crystal	system	method	remark	result
hydroxylated monoclinic HfO2(001), with 7.6 bridging OH per nm², after replacing 1.9 OH per nm² by Cl	1.05 nm² cell	r2SCAN+rVV10	from a provisional projection	mean ICOHP of the intact Hf–O back bonds before modification, for surface Hf bonded to 1 Cl of the added atoms -5.16 eV; back-bond strength as mean ICOHP after modification, intact Hf–O bonds of surface Hf bonded to 1 added Cl -5.03 eV
initially clean amorphous InGaZnO4 with 6.0 O atoms per nm² each replaced by 2 F	1.16 nm² cell	r2SCAN+rVV10	from a provisional projection; one patch of a glass that a learned potential made	mean ICOHP of the intact Zn–O back bonds before modification, for surface Zn bonded to 2 F of the added atoms -1.72 eV; back-bond strength as mean ICOHP after modification, intact Zn–O bonds of surface Zn bonded to 2 added F -1.70 eV